First-principles data

formula, method, remark, result
substitutional W on the S site of freestanding single-layer Janus WSSe (2H phase), r²SCAN+rVV10, -, q at EF = E_VBM + Eg/2 0.00 e
Te-site CH substitutional in a freestanding trigonal-prismatic (2H) MoTe2 monolayer, dielectric-dependent range-separated hybrid r²SCAN, a charge is only barely stable, q at EF = E_VBM + Eg/2 -1 e; highest stable charge state 1 e; lower limit of the stable charge-state range -1 e
"WS2 (2H, freestanding monolayer, 4% biaxial tension) with W in place of one S atom", dielectric-dependent range-separated hybrid r²SCAN, -, q at EF = E_VBM + Eg/2 0.00 e; highest stable charge state 1 e; lower limit of the stable charge-state range -1 e
vanadium on W's site in free-standing monolayer WSe2 (2H) under 2% biaxial compression, dielectric-dependent range-separated hybrid r²SCAN, a charge is only barely stable, q at EF = E_VBM + Eg/2 -1 e; highest stable charge state 1 e; lower limit of the stable charge-state range -1 e
N adsorbed on free-standing single-layer InSe, dielectric-dependent range-separated hybrid r²SCAN, -, q at EF = E_VBM + Eg/2 0.00 e; highest stable charge state 1 e; lower limit of the stable charge-state range -1 e
Cl on S's site in free-standing monolayer MoS2 (2H) under 2% biaxial tension, rev-vdW-DF2, -, q at EF = E_VBM + Eg/2 1 e
Se-site Cr in free-standing 2H-MoSe2 single layer, r²SCAN+rVV10, -, q at EF = E_VBM + Eg/2 0.00 e
N on Se's site in free-standing monolayer GeSe (puckered), dielectric-dependent range-separated hybrid r²SCAN, -, q at EF = E_VBM + Eg/2 -1 e; highest stable charge state 1 e; lower limit of the stable charge-state range -1 e
O on B's site beside Cl on N's site in free-standing monolayer h-BN, dielectric-dependent range-separated hybrid r²SCAN, -, q at EF = E_VBM + Eg/2 0.00 e; highest stable charge state 1 e; lower limit of the stable charge-state range -1 e
Re on Hf's site beside a vacancy of S in free-standing monolayer 1T-HfS2, dielectric-dependent range-separated hybrid r²SCAN, a further charge may be stable, q at EF = E_VBM + Eg/2 1 e; highest stable charge state 2 e; lower limit of the stable charge-state range -1 e
interstitial O inside the layer in free-standing monolayer BiOCl, rev-vdW-DF2, a further charge may be stable, q at EF = E_VBM + Eg/2 0.00 e
S on Se's site in free-standing monolayer 1T-HfSe2, dielectric-dependent range-separated hybrid r²SCAN, -, q at EF = E_VBM + Eg/2 0.00 e; only thermodynamically stable charge state 0.00 e
vacancy of P in free-standing monolayer phosphorene, dielectric-dependent range-separated hybrid r²SCAN, a charge is only barely stable, q at EF = E_VBM + Eg/2 0.00 e; highest stable charge state 1 e; lower limit of the stable charge-state range -1 e